At the SCAN level, paraelectric SbSI shows a stiffness matrix element C33 of 25.3 GPa, a stiffness matrix element C44 of 15.9 GPa and a stiffness matrix element C66 of 12.7 GPa.

According to PBE0, calcite-type FeBO3 has a spin magnetic moment of Fe of 4.10 μ_B. Experiment gives it an ordered moment of 4.7 μB (for Fe, 77 K).